formula, space group, system, functional, remark, result
LiSnS2, "R-3m, rhombohedral", geometry optimized at the r²SCAN level, r2SCAN+SOC + Boltzmann transport with a constant relaxation time, the same calculation in r2SCAN missed its lab check on Hall coefficients for a constant mean free path; the lattice has imaginary phonons at 295 K in one or more functionals; the mean Hall coefficient's sign depends on the scattering that is assumed, ordinary weak-field Hall coefficient at 295 K (negative if electron-like) (field along a) 0.975 ×10⁻¹⁰ m³/C; ordinary weak-field Hall coefficient at 295 K (negative if electron-like) (field along c) -3.61 ×10⁻¹⁰ m³/C; ordinary weak-field Hall coefficient at 295 K (negative if electron-like) (averaged over directions) -0.554 ×10⁻¹⁰ m³/C
BaTaSe3, "P63/mmc, hexagonal", geometry optimized at the r²SCAN level, r2SCAN + Boltzmann transport with a constant mean free path, "this method missed its lab check; without dispersion, so weakly bound layers or chains may lie too far apart; so anisotropic that a polycrystal's value can lie far from the mean", ordinary weak-field Hall coefficient at 295 K (negative if electron-like) (field along a) -8.82 ×10⁻¹⁰ m³/C; ordinary weak-field Hall coefficient at 295 K (negative if electron-like) (field along c) -61.0 ×10⁻¹⁰ m³/C; ordinary weak-field Hall coefficient at 295 K (negative if electron-like) (averaged over directions) -26.2 ×10⁻¹⁰ m³/C
LuIrSn, "P-62m, hexagonal", geometry optimized at the r²SCAN level, r2SCAN + Boltzmann transport with a constant mean free path, this method missed its lab check; a component's sign depends on the scattering that is assumed; so anisotropic that a polycrystal's value can lie far from the mean, ordinary weak-field Hall coefficient at 295 K (negative if electron-like) (field along a) -1.06 ×10⁻¹⁰ m³/C; ordinary weak-field Hall coefficient at 295 K (negative if electron-like) (field along c) 14.9 ×10⁻¹⁰ m³/C; ordinary weak-field Hall coefficient at 295 K (negative if electron-like) (averaged over directions) 4.25 ×10⁻¹⁰ m³/C
δ-Ni5Ga3, -, "r2SCAN-relaxed structure, c < a < b", HSE06 + Boltzmann transport with a constant mean free path, the same calculation in r2SCAN missed its lab check; a component's sign depends on the scattering that is assumed, ordinary weak-field Hall coefficient at 295 K (negative if electron-like) (field along a) -1.56 ×10⁻¹⁰ m³/C; ordinary weak-field Hall coefficient at 295 K (negative if electron-like) (field along b) -3.54 ×10⁻¹⁰ m³/C; ordinary weak-field Hall coefficient at 295 K (negative if electron-like) (field along c) -1.78 ×10⁻¹⁰ m³/C; ordinary weak-field Hall coefficient at 295 K (negative if electron-like) (averaged over directions) -2.30 ×10⁻¹⁰ m³/C
rock-salt LaS, Fm-3m, r2SCAN structure, r2SCAN + Boltzmann transport with a constant mean free path, "this method missed its lab check; without dispersion, so weakly bound layers or chains may lie too far apart", ordinary weak-field Hall coefficient at 295 K (negative if electron-like) -2.69 ×10⁻¹⁰ m³/C
Lu3Cu4Ge4, Immm, "r2SCAN structure, axes a < b < c", LAK + Boltzmann transport with a constant relaxation time, the same calculation in r2SCAN missed its lab check on Hall coefficients for a constant mean free path; a component's sign depends on the scattering that is assumed; so anisotropic that a polycrystal's value can lie far from the mean, ordinary weak-field Hall coefficient at 295 K (negative if electron-like) (field along a) 6.25 ×10⁻¹⁰ m³/C; ordinary weak-field Hall coefficient at 295 K (negative if electron-like) (field along b) -0.083 ×10⁻¹⁰ m³/C; ordinary weak-field Hall coefficient at 295 K (negative if electron-like) (field along c) 9.46 ×10⁻¹⁰ m³/C; ordinary weak-field Hall coefficient at 295 K (negative if electron-like) (averaged over directions) 5.21 ×10⁻¹⁰ m³/C
Pd3Pb, Pm-3m, r2SCAN structure, PBEsol + Boltzmann transport with a constant mean free path, the same calculation in r2SCAN missed its lab check, ordinary weak-field Hall coefficient at 295 K (negative if electron-like) 60.1 ×10⁻¹⁰ m³/C
LaRu3B2, "P6/mmm, hexagonal", geometry optimized at the r²SCAN level, r2SCAN + Boltzmann transport with a constant mean free path, "this method missed its lab check; the bands' parts of the mean Hall coefficient nearly cancel, so unequal scattering could change even its sign", ordinary weak-field Hall coefficient at 295 K (negative if electron-like) (field along a) 0.906 ×10⁻¹⁰ m³/C; ordinary weak-field Hall coefficient at 295 K (negative if electron-like) (field along c) 0.490 ×10⁻¹⁰ m³/C; ordinary weak-field Hall coefficient at 295 K (negative if electron-like) (averaged over directions) 0.767 ×10⁻¹⁰ m³/C
SrSnP, "P4/nmm, tetragonal", geometry optimized at the r²SCAN level, r2SCAN+SOC + Boltzmann transport with a constant relaxation time, "the same calculation in r2SCAN missed its lab check on Hall coefficients for a constant mean free path; without dispersion, so weakly bound layers or chains may lie too far apart; so anisotropic that a polycrystal's value can lie far from the mean", ordinary weak-field Hall coefficient at 295 K (negative if electron-like) (field along a) -5.42 ×10⁻¹⁰ m³/C; ordinary weak-field Hall coefficient at 295 K (negative if electron-like) (field along c) -2.69 ×10⁻¹⁰ m³/C; ordinary weak-field Hall coefficient at 295 K (negative if electron-like) (averaged over directions) -4.51 ×10⁻¹⁰ m³/C
AlB2-type LuB2, -, geometry optimized at the r²SCAN level, LAK + Boltzmann transport with a constant mean free path, the same calculation in r2SCAN missed its lab check, ordinary weak-field Hall coefficient at 295 K (negative if electron-like) (field along a) 0.370 ×10⁻¹⁰ m³/C; ordinary weak-field Hall coefficient at 295 K (negative if electron-like) (field along c) -0.842 ×10⁻¹⁰ m³/C; ordinary weak-field Hall coefficient at 295 K (negative if electron-like) (averaged over directions) -0.034 ×10⁻¹⁰ m³/C
rocksalt TiN, -, -, r2SCAN + Boltzmann transport with electron-phonon scattering, this method missed its lab check on Hall coefficients for a constant mean free path, ordinary weak-field Hall coefficient at 295 K (negative if electron-like) -0.938 ×10⁻¹⁰ m³/C; phonon-limited Hall mobility at 295 K 5.7 cm²/(V s)
α-V2C, -, "r2SCAN-relaxed structure, a < c < b", PBEsol + Boltzmann transport with a constant relaxation time, the same calculation in r2SCAN missed its lab check on Hall coefficients for a constant mean free path, ordinary weak-field Hall coefficient at 295 K (negative if electron-like) (field along a) 5.46 ×10⁻¹⁰ m³/C; ordinary weak-field Hall coefficient at 295 K (negative if electron-like) (field along b) 0.206 ×10⁻¹⁰ m³/C; ordinary weak-field Hall coefficient at 295 K (negative if electron-like) (field along c) 1.88 ×10⁻¹⁰ m³/C; ordinary weak-field Hall coefficient at 295 K (negative if electron-like) (averaged over directions) 2.51 ×10⁻¹⁰ m³/C